Computed values

Calculations on the (132) face of Hg₃TeI₄ [Cc, monoclinic] with r2SCAN+rVV10 yield a semilocal electron affinity of 4.57 eV and a semilocal ionisation energy of 6.20 eV.

With r2SCAN+rVV10, we obtain for the (11-1) surface of V5S8 [C2/m] a semilocal electron affinity of 5.33 eV and a semilocal ionisation energy of 5.48 eV.

Calculations on the (110) surface of In7AlP8 [F-43m] with r2SCAN+rVV10 yield a semilocal electron affinity of 4.12 eV and a semilocal ionisation energy of 5.47 eV.

Calculations on the (100) face of Ga₂LiNaSi₄O₁₂ [C2, monoclinic] with r2SCAN+rVV10 (remark: a learned potential puts a cut that couldn't be used 0.23 J/m² lower) yield a semilocal electron affinity of 2.61 eV and a semilocal ionisation energy of 7.98 eV.

Calculations on the (010) surface of CdGaON [Pca21] with r2SCAN+rVV10 yield a semilocal electron affinity of 4.28 eV and a semilocal ionisation energy of 5.13 eV.

Calculations on the (001) surface of Li3ScBr6 [C2] with r2SCAN+rVV10 yield a semilocal electron affinity of 3.13 eV and a semilocal ionisation energy of 6.70 eV.

With r2SCAN+rVV10, we obtain for the (010) face of GaCdAgTe₃ [Cm, monoclinic] a semilocal electron affinity of 4.60 eV and a semilocal ionisation energy of 4.90 eV.

With r2SCAN+rVV10, we obtain for the (201̄) face of SnGa₄O₈ [C2/m, monoclinic] a semilocal electron affinity of 6.09 eV and a semilocal ionisation energy of 9.01 eV.

Calculations on the (010) face of alpha′-digallium trisulfide [Cc, monoclinic] with r2SCAN+rVV10 yield a semilocal electron affinity of 3.88 eV and a semilocal ionisation energy of 6.21 eV.

Calculations on the (100) face of HgBeSi₂P₄ [I4̄, tetragonal] with r2SCAN meta-GGA yield a semilocal electron affinity of 4.09 eV and a semilocal ionisation energy of 5.53 eV.

With r2SCAN+rVV10, we obtain for the (0001) face of rhombohedral tetraaluminium tricarbide a semilocal electron affinity of 2.49 eV and a semilocal ionisation energy of 4.15 eV.

With r2SCAN+rVV10, we obtain for the (100) face of HgAg₂GeTe₂Se₂ [C2, monoclinic] a semilocal electron affinity of 4.61 eV and a semilocal ionisation energy of 4.87 eV.

Calculations on the (001) face of Pb₄(CO₃)Cl₆·H₂O [P2₁/m, monoclinic] with r2SCAN+rVV10 yield a semilocal electron affinity of 3.21 eV and a semilocal ionisation energy of 7.14 eV.

Calculations on the (100) face of malayaite (SnCaSiO₅) with r2SCAN meta-GGA yield a semilocal electron affinity of 2.92 eV and a semilocal ionisation energy of 7.17 eV.

Calculations on the (100) face of Bi₂BaO₄ [C2/m, monoclinic] with r2SCAN+rVV10 yield a semilocal electron affinity of 1.82 eV and a semilocal ionisation energy of 4.86 eV.

Calculations on the (010) face of Te₂SeO₇ [Pmn2₁, orthorhombic] with r2SCAN+rVV10 yield a semilocal electron affinity of 4.60 eV and a semilocal ionisation energy of 8.31 eV.